Q: What does vdW-DF-cx give for Ta2Au (space group C2/m)?
A: The density of states within about 0.2 eV of the Fermi level is 0.821 states/eV per atom.

Task: estimate the DFT-PBEsol result for Pt4Ni3 (space group R3) (no spin).
Answer: density of states within about 0.4 eV of the Fermi level 1.848 states/eV per atom and energy relative to the ferromagnetic start 32.96 meV per Ni atom

Q: What does DFT-r2SCAN give for V₄N (space group Pm3̄m, no. 221) (constrained to the Mn₄N lattice)?
A: The density of states within about 0.2 eV of the Fermi level is 1.235 states/eV per atom, the elastic constant C11 is 168.7 GPa, the elastic constant C12 is 197.5 GPa and the elastic constant C44 is -40.32 GPa.

Task: estimate the revTPSS result for rutile VO₂ (-1.5% uniaxial strain parallel to [110]).
Answer: density of states within about 0.2 eV of the Fermi level 0.474 states/eV per atom, spin polarisation near the Fermi level 99.84 % and largest spin moment on one atom 1.056 μB

Task: estimate the r2SCAN+D3(BJ) result for Se (space group C2/c).
Answer: electron effective mass 0.77 electron masses

Q: What does r2SCAN+SOC give for Y4PdAu2Zn (space group R-3m)?
A: The calculated band gap is 0.00 eV.

Q: What does vdW-DF-cx give for Rb2KNb3O9 (space group P3m1) (at 6 GPa)?
A: The calculated smallest direct gap is 2.476 eV.

Q: What does SCAN give for Fe₂PtPd₄Ni₅ (space group Pm, no. 6)?
A: The density of states within about 0.4 eV of the Fermi level is 0.766 states/eV per atom, the spin polarisation near the Fermi level is -61.01 % and the largest spin moment on one atom is 3.312 μB.